Computed values

- MgCdZnCuO4 (Pm): DFT-r2SCAN (remark: doubtful: it includes the strain energy of another functional's geometry) energy of mixing from MgCdZn2O4 and MgCdCu2O4 in the Pm structure 13.02 meV/atom